Compound & Space group & experimental value & Method & Remark & Result \\
\hline
tetragonal Pt$_8$Ta & I4/mmm, no. 139 & - & r2SCAN meta-GGA & - & magnetic moment 0.00 μB per atom \\
monoclinic Co$_2$Fe$_{15}$Sm$_2$ & Cm, no. 8 & - & r2SCAN meta-GGA & - & bulk modulus 136 GPa \\
orthorhombic In$_2$CdCu$_2$Se$_5$ & C222$_1$, no. 20 & - & r2SCAN meta-GGA & - & volume 25.4 Å³ per atom \\
monoclinic Ta$_4$BS$_5$ & C2/m, no. 12 & - & r2SCAN meta-GGA & - & density 8.46 g/cm³; energy above competing phases 18 meV/atom; cohesive energy 6.43 eV/atom; states at Fermi level 0.20 per eV per atom \\
Ba2Cu2S3 & C2/m & - & HSE06 hybrid DFT & - & magnetic moment 0.00 μB per atom \\
orthorhombic Tb$_3$Pr$_2$Si$_4$ & Pnma, no. 62 & - & r2SCAN meta-GGA & - & mean energy of a set of vacancies 1.51 eV \\
orthorhombic TcSrO$_3$ & Pnma, no. 62 & - & r2SCAN meta-GGA & - & calculated least direct gap 1.44 eV \\
stannite SnHgCu$_2$Te$_4$(001) & - & - & RPBE & relaxed again to a volume 9% larger than its try's & adsorption energy of H by RPBE 1.13 eV \\
rock-salt tin monoarsenide & - & - & r2SCAN, harmonic & - & lowest optical phonon at Γ (negative if imaginary) by r2SCAN 82 cm⁻¹; highest phonon at Γ without the LO shift by r2SCAN 82 cm⁻¹; lowest phonon among the waves that double the cell (negative if imaginary) by r2SCAN 50 cm⁻¹; most imaginary phonon (negative, or 0 if there is none) by r2SCAN 0 cm⁻¹; top of the phonon spectrum by r2SCAN 159 cm⁻¹; mean phonon frequency by r2SCAN 109 cm⁻¹ \\
Hf15SnO32 & P1 & - & r2SCAN meta-GGA & - & formation energy -3.67 eV per atom \\
monoclinic Sb$_4$Te$_3$Se$_3$ & Cm, no. 8 & Sb2Se1.5Te1.5 (alloy): optical gap 0.09 eV (optical properties) & evGW0 & - & calculated band gap 0.33 eV \\
triclinic LaNi$_4$As$_3$O$_{12}$(001) & P1, no. 1 & - & r2SCAN+U+rVV10 & may be polar & surface energy 1.02 J/m² \\
orthorhombic LiTeBr$_4$(112) & Cccm, no. 66 & - & r2SCAN+rVV10 & - & surface energy 0.19 J/m² \\
monoclinic Ga$_7$YGd$_{24}$O$_{48}$ & Cm, no. 8 & - & HSE06 hybrid DFT & - & calculated band gap with spin-orbit coupling 5.20 eV \\
GdAg3Se3 & R-3 & - & r2SCAN meta-GGA & - & calculated band gap 1.17 eV \\
orthorhombic YCsF$_4$ & Cmcm, no. 63 & - & r2SCAN meta-GGA & - & shear modulus 15 GPa; Young's modulus 40 GPa \\